| Compound | Functional | Remark | Result |
|---|---|---|---|
| (10-15) GB in Ru with interstitial S at site 1 and with C and S substituting for Ru at the expanded and compressed sites, respectively | PET-MAD (a learned potential) | - | segregation energy normalised per defect -1.02 eV; GB energy 0.198 J/m^2; grain boundary expansion 1.02 angstrom |
| Σ3(111) GB in W with Si segregated to the large-volume substitutional site | LDA (CP2K, on a learned potential's structure) | - | specific resistance 1.780 fΩ m² |
| sample 3 of the Ga-doped a-Pt0.50Si0.50/Si contact (dopant on Si site 10 of the film, coordination shell of 5 Pt) | r2SCAN (VASP, relaxed) | - | segregation energy ΔE_seg vs. bulk -1.13 eV; electron SBH shift 0.00555 eV; dopant-induced volume change 0.752 Å^3 |
| Σ5 (100) twist boundary in copper with sulfur segregated to the large-volume substitutional site | PET-MAD (a learned potential) | - | segregation energy normalised per defect -0.203 eV; GB energy 0.719 J/m^2; grain boundary expansion 0.797 angstrom |
| insertion reaction SiH(NH2) + H3CH2Si–Cl → H3CH2Si–SiH(NH2)–Cl | MP2 (Psi4) | - | complex binding energy 10.77 kJ/mol; energy of the insertion transition state relative to the free reactants 31.58 kJ/mol; Δ_rE -161.66 kJ/mol |
| a-Ti0.50(Si,Ge)0.50/Si0.5Ge0.5 junction with Si replaced by Se at site 1 of the amorphous layer (neighbors: 4 Ti + 3 Si, sample 4) | PET-MAD (a learned potential, unrelaxed) | - | segregation energy ΔE_seg vs. bulk -1.45 eV |
| silicon diffusion via Si⁰-Si²⁺-O at the +5.0% strained SiO2/Si(111) interface (model A, entry 74, Si-Si bond length 2.41 Å, Si-O-Si bond angle 150°) | PET-MAD (a learned potential) | - | formation energy E_f relative to the atom in bulk crystalline Si 2.19 eV; migration barrier 1.22 eV |
| O/Ru(0001) after exposure to 30 L of O2 at 200 K | the mean of r2SCAN and BEEF-vdW | - | ΔE_ads for the last O atoms to adsorb -1.43 eV; ⟨E_ads(O)⟩ -2.30 eV |
| a-Ti0.50Si0.50/Si contact sample 1 with interstitial Sn in the film (site 1, neighbors: 1 Ti, 8 Si) | a tunnelling model on r2SCAN (VASP, relaxed) | - | log10(contact resistivity in ohm-cm²) -9.34 |
| atomic oxygen on the Re(0001) surface | BEEF-vdW (Quantum ESPRESSO, free layers: 2, k points: 12, layers: 4) | - | adsorption energy of oxygen at a coverage of 1/4 ML -3.53 eV; differential E_ad of O (θ from 1/4 to 1/2 ML) -3.41 eV; differential adsorption energy of oxygen on going from 1/2 to 1 monolayer -3.00 eV; perpendicular stretch frequency ν_⊥ of O adatoms at 1/4 ML 518 cm-1 |
| a (10-15) grain boundary in Ru, second form, with O in hole 1 and O for its roomy atom and O for its tight atom | PET-MAD (a learned potential) | - | segregation energy normalised per defect -1.44 eV; GB energy -0.364 J/m^2; grain boundary expansion 1.29 angstrom |
| elementary diffusion step of Pb across the O–Ge–O unit, with Si(IV) replaced by Ge, at the SiO2-on-Si(111) boundary (structural model A, around site 1, 117° and 117° Si–O–Si bridges) | HSE06 | - | formation energy E_f relative to the atom in bulk crystalline Si 0.696 eV; energy after the jump minus energy before 0.581 eV |
| interfacial P jump in Si(110)/SiO2 (model C, O-Si⁴⁺-O route around site 28, ∠Si-O-Si 142°/130°, strain ε = +2.4%) | HSE06 (VASP, on relaxed structures) | - | formation energy E_f relative to the atom in bulk crystalline Si 5.61 eV; energy after the jump minus energy before -2.59 eV |
| Sr hopping along Si²⁺-O-Si⁴⁺ at a Si(001)/SiO2 interface, model A (across 15: Si-O-Si 142°) | PET-MAD (a learned potential) | - | formation energy E_f relative to the atom in bulk crystalline Si -5.87 eV; migration barrier 4.18 eV |
| C for Ge in the film (site 1, with 4 Ge as neighbours) at a contact of amorphous Ni0.50Ge0.50 on Ge, sample 1 | PET-MAD (a learned potential, unrelaxed) | - | segregation energy ΔE_seg vs. bulk 0.223 eV |
| substitutional Sb on Si site 2 of plane 2, with 4 Si nearest neighbors, in sample 4 of an amorphous Ni0.50Si0.50 contact to Si | r2SCAN (VASP, relaxed) | - | segregation energy ΔE_seg vs. bulk -0.828 eV; electron SBH shift -0.386 eV; dopant-induced volume change 8.08 Å^3 |
| boron replacing silicon at site 1 (surrounded by 1 Ti and 4 Si) in atomic plane 2 of sample 11 of an amorphous Ti0.50Si0.50 contact on silicon | a tunnelling model on r2SCAN (VASP, relaxed) | - | log10(contact resistivity in ohm-cm²) -8.90 |
| antimony replacing silicon at site 4 (surrounded by 2 Ti and 2 Si) in atomic plane 1 of sample 8 of an amorphous Ti0.50Si0.50 contact on silicon | HSE06 with spin–orbit coupling | - | segregation energy ΔE_seg vs. bulk -1.80 eV; electron SBH shift -0.245 eV |
| second configuration of the Mo Σ5(100) twist GB | LDA (Quantum ESPRESSO, on a learned potential's structure, mesh ang: 41) | - | GB energy 2.57 J/m^2 |
| Cu Σ11(332) with C_i at GB site 1, C_Cu at the loose site and S_Cu at the tight site | PET-MAD (a learned potential) | - | segregation energy normalised per defect -0.709 eV; GB energy -0.369 J/m^2; grain boundary expansion 1.23 angstrom |
| O/Ag(111) after exposure to 1000 L of O2 at 250 K | kinetic Monte Carlo on the mean of r2SCAN and BEEF-vdW | a saddle wasn't confirmed | oxygen surface coverage 0.00 ML |
| oxygen on a monolayer of V on Pt(111) at +4% strain | the mean of r2SCAN and BEEF-vdW | - | adsorption energy of oxygen at a coverage of 1/4 ML -5.81 eV; Φ(1/4 ML) − Φ(clean) 0.11 eV; energy to exchange the top two layers with adsorbed oxygen 1.1 eV atom⁻¹ |
| atomic oxygen on the Nb(110) surface | PET-MAD (a learned potential) | - | adsorption energy of oxygen at a coverage of 1/4 ML -5.80 eV; differential E_ad of O (θ from 1/4 to 1/2 ML) -5.65 eV; differential adsorption energy of oxygen on going from 1/2 to 1 monolayer -5.14 eV; perpendicular stretch frequency ν_⊥ of O adatoms at 1/4 ML 482 cm-1 |
| palladium atom migrating along Si(III)-Si(III)-O at the interface of (001)-oriented silicon with SiO2 (model B, entry no. 1, Si-Si distance of 2.26 Å and Si-O-Si angle of 123 degrees) | r2SCAN (VASP, on a learned potential's structure) | - | energy after the jump minus energy before 2.13 eV; migration barrier 2.17 eV |